Computed values

NaLi3Au4Br8 (R-3m) by vdW-DF2 (remark: doubtful: it includes the strain energy of another functional's geometry) => ΔH_mix relative to LiAuBr2 (R-3m) and NaAuBr2 (R-3m) 2.938 meV per atom